Computed values

Sc2Ir2O7 (space group Fd-3m, cubic), vanadium on the iridium site, 1 in 8
functional: r2SCAN+rVV10
remark: doubtful: it includes the strain energy of another functional's geometry
substitution energy: -5.5 eV